Calculated properties

formula, space group, method, result
K1 Li1 O1, R3m, DFT (PBEsol), volumetric mass density 2.260 g/cm³; mean nearest-neighbour (NN) spacing 2.210 Å; a-axis lattice constant 3.442 Å; lattice parameter c 13.33 Å; average Li-site bond length (3 nearest neighbors) 2.005 Å
Ge3N2, R-3m, r2SCAN meta-GGA, volumetric mass density 6.235 g/cm³; mean nearest-neighbour (NN) spacing 2.168 Å; a-axis lattice constant 2.925 Å; lattice parameter c 26.51 Å; mean distance between the Ge site and its first-shell neighbors 2.206 Å